the reaction CH3CC* → CH3C* + C* on Ru(0001) | r2SCAN+rVV10//rev-vdW-DF2 (remark: not checked against measurements) | reaction energy at infinite separation of the adsorbed species -0.43 eV